Computed values

| Compound | Space group | Case | Theory | Remark | Result |
|---|---|---|---|---|---|
| (110) face of silicon with one hydrogen atom chemisorbed on each outermost atom | - | band of the bend of SiH bonded to three Si (2 modes per cell) at the reacting site before the step Si-H* + HfCl4 → Si-HfCl3* + HCl, 1.3 nm² surface cell | DFT (PBEsol) | - | intensity-weighted band center in the harmonic approximation 591 cm^-1 |
| α-quartz SiO2 | P3221 | S on O's site next to interstitial H, charge -1, C1 symmetry, local vibrational mode: the only one, mainly a stretch of Si-H | PBEsol at r2SCAN's lattice | - | harmonic vibrational frequency 2124 cm^-1 |
| α-Al2O3(0001) (hydroxylated, bridging OH: 15.3 nm⁻²) | - | band of the O-H stretch of OH bonded to two Al (the lower in wavenumber of 2 such; one mode per cell) at the reacting site before the step O-H* + SiCl4 → O-SiCl3* + HCl, 1.4 nm² surface cell | rev-vdW-DF2 | such values missed their lab check in r2SCAN+rVV10 | harmonic frequency 3672 cm^-1 |
| β-Si3N4(0001) with 6.0 F and 6.0 NH per nm² | - | band of the Si-F stretch of F bonded to Si (mixed with the motion of the slab's own bonds; 9 modes per cell), 1.5 nm² surface cell | rev-vdW-DF2 | such values missed their lab check in r2SCAN+rVV10 | intensity-weighted band center in the harmonic approximation 846 cm^-1 |